{"compound": "fergusonite YNbO4", "space_group": "C2/c", "method": "DFT-PBE", "E_f [eV atom⁻¹]": -3.21}
{"compound": "strontium hafnium oxide SrHfO₃", "space_group": "No. 74", "experiment": "SrHfO3 (cubic perovskite, Pm-3m): band gap 6.1 eV", "method": "WC", "theoretical bandgap [eV]": 3.99}